Calculated properties

According to DFT (r2SCAN), B₁₃CoLu₄ [P4/mnc, tetragonal] has a nearest neighbours (B–B) of 1.76 Å, a nearest neighbours (Co–B) of 2.12 Å and a nearest neighbours (Lu–B) of 2.51 Å.
At the r²SCAN+U level, MgCd2PuO6 [R3] shows a nearest neighbours (Pu–O) of 2.07 Å, a nearest neighbours (Mg–O) of 2.08 Å and a nearest neighbours (Cd–O) of 2.21 Å.
At the DFT (r2SCAN) level, Ir₃Sm₅ [P4/ncc, tetragonal] shows a nearest neighbours (Sm–Ir) of 2.90 Å.
At the DFT (r2SCAN) level, MnNi₄Pt₅ [Pmmm, orthorhombic] shows a nearest neighbours (Ni–Pt) of 2.61 Å and a nearest neighbours (Mn–Pt) of 2.67 Å.
At the r²SCAN+rVV10 level, I₇In₄Sc [C2/m, monoclinic] shows a nearest neighbours (Sc–I) of 2.81 Å and a nearest neighbours (In–I) of 3.13 Å.
According to DFT (r2SCAN), V4Zn [I4/mmm] has a nearest neighbours (V–V) of 2.58 Å and a nearest neighbours (V–Zn) of 2.66 Å.
At the DFT (r2SCAN) level, CmZrO₄ [R3̄m, rhombohedral] shows a nearest neighbours (Zr–O) of 2.15 Å and a nearest neighbours (Cm–O) of 2.31 Å.
According to DFT (r2SCAN), Rh₂Si [Fm3̄m, cubic] has a nearest neighbours (Rh–Si) of 2.41 Å.
According to r²SCAN+U, CaCoF₆Na [C2, monoclinic] has a nearest neighbours (Co–F) of 1.90 Å, a nearest neighbours (Na–F) of 2.19 Å and a nearest neighbours (Ca–F) of 2.23 Å.
At the r²SCAN+rVV10 level, PSe₄Th₅ [I4/mmm, tetragonal] shows a nearest neighbours (Th–P) of 2.85 Å and a nearest neighbours (Th–Se) of 2.95 Å.
At the DFT (r2SCAN) level, DyGe₂Ni [Cmcm, orthorhombic] shows a nearest neighbours (Ni–Ge) of 2.28 Å and a nearest neighbours (Dy–Ge) of 3.10 Å.
According to r²SCAN+rVV10, PbTe3 [Im-3m] has a nearest neighbours (Pb–Te) of 3.21 Å.